{"formula": "monoclinic SnPbAg2S4", "sg": "C2/m, monoclinic", "xc": "LDA", "electronic DOS in a window of about ±0.2 eV centered on the Fermi energy [states/eV per atom]": 0.222}
{"formula": "tetragonal CrWO6", "sg": "P4/mmm, tetragonal", "case": "under an applied pressure of 12 GPa", "xc": "PBE", "electronic DOS in a window of about ±0.2 eV centered on the Fermi energy [states/eV per atom]": 0.384}
{"formula": "rhombohedral AlAuNi2Sb2", "sg": "R3m, rhombohedral", "case": "under biaxial strain of -2.4% in the (0001) plane", "xc": "PBEsol", "electronic DOS in a window of about ±0.2 eV centered on the Fermi energy [states/eV per atom]": 0.384, "strain energy per atom [meV/atom]": 8.993, "average in-plane stress (σxx + σyy)/2 (tensile > 0) [GPa]": -3.505}
{"formula": "ZrTaGe2", "sg": "P4/mmm", "xc": "PBE", "electronic DOS in a window of about ±0.2 eV centered on the Fermi energy [states/eV per atom]": 0.526, "mean Fermi velocity ⟨vF⟩ [10⁵ m/s]": 4.515}
{"formula": "monoclinic RuHfSr2O6", "sg": "C2/m, monoclinic", "case": "under biaxial strain of +2% in the (001) plane", "xc": "PBE", "electronic DOS in a window of about ±0.2 eV centered on the Fermi energy [states/eV per atom]": 0.288, "spin polarisation near the Fermi level [%]": -99.01, "largest single-site spin moment (m_max) [μB]": 1.403, "strain energy per atom [meV/atom]": 7.821, "average in-plane stress (σxx + σyy)/2 (tensile > 0) [GPa]": 4.899}
{"formula": "monoclinic HfSrSb6", "sg": "Cm, monoclinic", "case": "under an applied pressure of 3 GPa", "xc": "RPBE", "electronic DOS in a window of about ±0.2 eV centered on the Fermi energy [states/eV per atom]": 0.448}
{"formula": "rhombohedral gallium bismuthide", "sg": "R-3m, rhombohedral", "xc": "r2SCAN", "electronic DOS in a window of about ±0.2 eV centered on the Fermi energy [states/eV per atom]": 0.544}
{"formula": "NbWSSe3", "sg": "P3m1", "case": "-0.5% biaxial strain in the (0001) plane", "xc": "LDA", "electronic DOS in a window of about ±0.2 eV centered on the Fermi energy [states/eV per atom]": 0.463}